When Pb5SnTe6 (C2/m) (+2.25% biaxial strain in the (100) plane) is calculated with r²SCAN+rVV10, the mean atomic volume is 34.5 Å³/atom.

We ran r²SCAN on tetragonal Zn2GeO4 (zinc germanate) (#121) and found that its ρ is 4.821 g cm⁻³, its average nearest-neighbor distance ⟨d_NN⟩ is 1.822 Å, its length of lattice vector a is 4.751 Å, its c is 8.162 Å and its Ge-site bond length averaged over the 4 nearest neighbours is 1.760 Å. Experimentally, Zn2GeO4 (R-3) has a density of 4.823 g/cm³.

When BaSrZnO2Br2 (Cm) is calculated with RS-DDH, the computed band gap is 6.09 eV.

We ran r²SCAN on Sn3GeO4 (R3) and found that its maximum zone-centre vibrational frequency of the computational cell is 493.6 1/cm and its formation energy referenced to the P213 phases of SnO and GeO is -4.688 meV atom⁻¹.

We ran MACE-MPA-0 (machine-learned potential) on monoclinic HgCdSeTe (#6) (under uniaxial strain of -1.6% in the [001] direction) and found that its E_strained − E_unstrained is 1.019 meV atom⁻¹ and its uniaxial tensile stress (negative in compression) is -0.606 GPa.

We ran r²SCAN+D3(BJ) on orthorhombic Rb2P5N (#69) and found that its formation energy per atom is 0.00 eV/atom.

When tetragonal Mg4K2Cs2SbAs3 (#107) is calculated with LDA, the mean atomic volume is 28.7 Å³/atom.

We ran r²SCAN on antiperovskite tetramanganese nitride (#221) (uniaxially strained by +1.5% along [001], zero transverse strain) (remark: without LO-TO splitting) and found that its highest-frequency Γ mode without LO–TO splitting is 573 1/cm.

When orthorhombic Sc2SSe2 (#71) is calculated with r²SCAN, the mean atomic volume is 23.3 Å³/atom.

When NaBZrO4 (I-4) is calculated with GGA-PBEsol, the computed E_g (direct) is 4.385 eV.

When trigonal VZrS3Te (#156) is calculated with rVV10, the computed band gap is 0.00 eV.

We ran r²SCAN+SOC on trigonal PtNaRbF6 (#149) and found that its mean atomic volume is 18.4 Å³/atom.

We ran optPBE-vdW on AlB2-type zirconium diboride (#191) and found that its mean density of states in a window of roughly ±0.2 eV centred on E_F is 0.110 states/eV per atom, its unscreened plasma energy averaged over polarisation directions is 4.364 eV, its unscreened plasma energy in the basal plane is 4.418 eV, its Drude plasma frequency for light polarized along c is 4.254 eV, its ρ_0λ averaged over transport directions is 23.07 10⁻¹⁶ Ω m² and its in-plane ρ_0 × λ (⊥ c) is 22.51 10⁻¹⁶ Ω m².

We ran r²SCAN+D3(BJ)-ATM on YScB4 (Pmmm) (1 + 1 superlattice) and found that its mean density of states in a window of roughly ±0.4 eV centred on E_F is 0.291 states/eV per atom, its unscreened plasma energy averaged over polarisation directions is 4.877 eV and its ρ_0λ averaged over transport directions is 12.51 10⁻¹⁶ Ω m².

We ran rSCAN on trigonal IrTlTe2 (#164) (with the lattice vectors of KIrTe2) and found that its computed band gap is 0.00 eV.

We ran rVV10 on monoclinic Al2Au2Se3S (#6) and found that its softest optical mode frequency at q = 0 (negative if unstable) is 41.14 1/cm.